- Rh9Ta2Pu (space group No. 164): WC density of states within about 0.4 eV of the Fermi energy 1.175 states/eV per atom, spin polarization near the Fermi level 43.87 %, highest spin magnetic moment among all atomic sites 3.823 Bohr magnetons
- Ni3CuAl4 (space group Pmmm), neutral Ni-on-Cu antisite, 32-atom cell: r²SCAN greatest distance moved by any host atom 0.035 Å
- Ra2AsI (space group No. 166): PET-MAD-S 1.6 (machine-learned potential) formation energy per atom -1.58 eV atom⁻¹
- Cu4Pd5(110) surface (space group No. 139), 22.7-Å-thick slab: GGA-PBEsol work function φ 5.11 eV